First-principles data

r²SCAN gives InNiTi4N2 (P-6m2, hexagonal) an average Bader charge of Ti of 1.46 e, an average Bader charge of Ni of -1.19 e, an average Bader charge of In of -0.85 e and an average Bader charge of N of -1.89 e. r²SCAN predicts that Zn3Cu4Ti (P4/mmm, tetragonal) has an average Bader charge of Ti of 1.37 e, an average Bader charge of Cu of -0.41 e and an average Bader charge of Zn of 0.08 e. r²SCAN gives Al6TiSc5 (Immm, orthorhombic) an average Bader charge of Sc of 1.27 e, an average Bader charge of Ti of 0.77 e and an average Bader charge of Al of -1.18 e. r²SCAN gives Al5Au2La (Immm, orthorhombic) an average Bader charge of La of 1.53 e, an average Bader charge of Au of -3.42 e and an average Bader charge of Al of 1.06 e.